Calculated properties

Within LAK on r2SCAN geometries, a Ga atom (bonded to 4 O; to 5 O without the defect; 2.30 Å from the defect) at an O vacancy (charge 0; the missing O was bonded to 2 Ga and 1 Zn; nearest metals Ga at 2.3 Å, Zn at 2.7 Å, Ga at 3.1 Å, Ga at 3.2 Å and Zn at 3.5 Å) in InGaZnO4 in the amorphous phase (remark: such values missed their lab check; a learned potential made the glass; includes a lasting rearrangement of the glass) is found to have a NQCC C_Q for Ga-71 of 52.9 MHz.